Calculated properties

Task: estimate the GGA-PBEsol result for Cs substituting for Ba (next to 6 Ba, 3 Pt and 4 Si) in Ba2PtSi (Amm2) (1 in 16).
Answer: density of states within about 0.4 eV of the Fermi level 0.624 states/eV per atom

Task: estimate the HISS+SOC result for O12Pb4SnTi2Zr (Fmm2) (remark: doubtful: it includes the strain energy of another functional's geometry).
Answer: energy of mixing from Pb2TiSnO6 and Pb2TiZrO6 in the Pmm2 structure -5.216 meV/atom

Task: estimate the WC result for the point defect Ca_Sr in Sr-Pd-In compound SrPdIn4 (P21/m) (1 out of 4) (remark: doubtful).
Answer: density of states within about 0.4 eV of the Fermi level 0.399 states/eV per atom

Task: estimate the GGA-PBEsol result for the Ca-Ag-Zn-Sn compound Ca2AgZn3Sn4 (P-4m2) (remark: doubtful: it relaxed to a cell whose proportions differ from the given one's by over 8%).
Answer: density of states within about 0.4 eV of the Fermi level 0.245 states/eV per atom

Task: estimate the GGA-PBEsol result for the point defect Au_Cu in Co-Ni-Cu-Al compound CoNiCuAl2 (P3m1) (1 out of 6).
Answer: density of states within about 0.4 eV of the Fermi level 0.607 states/eV per atom

Q: What does SCAN give for the point defect Ga_Se in AuCuS3Se (P21/m) (dopant: Ga, 25%)?
A: The computed widest gap near the Fermi level is 0.507 eV and the computed gap between filled and empty levels is 0.000 eV.

Task: estimate the LAK result for the point defect La_i^0 in lanthanum rhodium phosphide (LaRh2P2) (P3221) (pure-element reservoirs, 30-atom supercell) (remark: doubtful: it includes the strain energy of another functional's geometry).
Answer: formation energy 4.2 eV

Task: estimate the GGA-PBEsol result for the (11-20) surface plane of strontium nickel hydride (SrNiH6) (R-3m) (film thickness 11.6 Å).
Answer: electron affinity 3.7 eV

Task: estimate the LDA result for the point defect Hf_Pd^0 in Hf-Ti-Mo-Pd compound HfTiMoPd (P4mm) (pure-element reservoirs, 32-atom supercell) (remark: doubtful: it includes the strain energy of another functional's geometry).
Answer: formation energy 1.7 eV

Task: estimate the r2SCAN+rVV10 result for the point defect B_S in niobium monosulfide (P-3m1) (1 out of 18) (remark: doubtful).
Answer: substitution energy 1.4 eV

Q: What does PET-OMat-S (machine-learned potential) give for the (1 0 0) surface plane of Mg-Ga-Al compound Mg2Ga2Al3 (C2/m) (film thickness 9.5 Å)?
A: The surface energy is 0.6 J/m².

Task: estimate the r2SCAN+rVV10 result for the Fe-Pt compound Fe2Pt3 (Fdd2).
Answer: density of states within about 0.2 eV of the Fermi level 0.640 states/eV per atom, spin polarisation near the Fermi level -50.11 % and largest spin moment on one atom 3.397 μB

Task: estimate the rev-vdW-DF2 result for the point defect v_Sn^0 (site 3 of 3) in ordered Sn0.3Ge0.7 (Imm2) (30-site supercell).
Answer: density of states within about 0.4 eV of the Fermi level 0.261 states/eV per atom

Task: estimate the r²SCAN result for the point defect Ni_Pd in Er-Pd-Cu compound ErPdCu4 (F-43m) (1 out of 4) (remark: doubtful: it includes the strain energy of another functional's geometry).
Answer: substitution energy -3.0 eV

Task: estimate the MS-PBEl result for the point defect Cl_S (next to 3 In and 1 Rh) in rhodium indium sulfide (RhIn2S4) (Imma) (1 out of 16).
Answer: density of states within about 0.4 eV of the Fermi level 0.223 states/eV per atom

Q: What does r²SCAN give for silver mercury gallium telluride (AgHg2GaTe4) (I-42m)?
A: The lattice constant a is 6.468 Å and the lattice constant c is 12.64 Å.

Task: estimate the GGA-PBEsol result for the point defect Li_Cu in yttrium copper silicide (Y3Cu4Si4) (C2/m) (1 out of 12).
Answer: lattice constant a 7.669 Å, lattice constant b 13.57 Å, lattice constant c 4.100 Å, mean distance from the doped site to its 5 nearest neighbours 2.517 Å and change in volume per atom 0.538 %

Task: estimate the r2SCAN+D3(BJ) result for the point defect P_Ge^0 in C2GePTi4 (P-6m2) (32-site supercell).
Answer: density of states within about 0.4 eV of the Fermi level 0.408 states/eV per atom

Task: estimate the GGA-PBEsol result for the (0 1 0) surface plane of molybdenum cobalt nickel silicide (Mo3CoNi2Si3) (Imm2) (film thickness 8.1 Å).
Answer: density of states within about 0.2 eV of the Fermi level 0.672 states/eV per atom

Task: estimate the SevenNet-l3i5 (machine-learned potential) result for the point defect Au_Ti in NTi2Zn MAX phase (1 out of 16).
Answer: substitution energy 2.1 eV

Task: estimate the GGA-PBEsol result for Co substituting for Au (site 2 of 3) in La2Au4CuGa3 (P-4m2) (1 in 16).
Answer: density of states within about 0.4 eV of the Fermi level 0.605 states/eV per atom, spin polarisation near the Fermi level -0.92 % and net spin moment of the cell 0.315 μB

Task: estimate the rMS-RPBEl result for the point defect Ge_Tl in silver copper thallium chloride (AgCuTl2Cl6) (I4/mmm) (1 out of 8) (remark: doubtful: it includes the strain energy of another functional's geometry).
Answer: substitution energy 1.1 eV

Task: estimate the GGA-PBEsol result for the Au-Bi compound AuBi (P63/mmc).
Answer: density of states within about 0.4 eV of the Fermi level 0.394 states/eV per atom

Q: What does vdW-DF-C09 give for the point defect Sn_Se (site 1 of 2) in epsilon-indium monoselenide (P-6m2) (1 out of 16) (remark: doubtful: the moment doesn't fit the electron count, so bands are partly filled on this k-mesh)?
A: The computed gap between filled and empty levels is 0.000 eV.